Calculated properties

crystal  case  functional  remark  result
amorphous gallium-zinc oxide (1:2 Ga:Zn)  Zn atom (bonded to 5 O; to 4 O without the defect; 3.77 Å from the defect) at interstitial H (charge -1; as H on metal; nearest metals Ga at 1.5 Å, Ga at 2.6 Å, Zn at 2.9 Å, Zn at 3.0 Å and Ga at 3.1 Å)  HSE06 on r2SCAN geometries  such values missed their lab check; a learned potential made the glass; usually not the lowest form at this charge; includes a lasting rearrangement of the glass  nuclear quadrupole coupling constant C_Q of ⁶⁷Zn -23.4 MHz
diamond (carbon)  substitutional Be atom complexed with a substitutional Ge atom, spin-1/2 defect with charge -1 in a roughly C_3v configuration  DD-PBE0 on HSE06 geometries  -  sum of Be atomic spin populations 0.21 electrons; sum of C atomic spin populations 0.53 electrons; sum of Ge atomic spin populations 0.27 electrons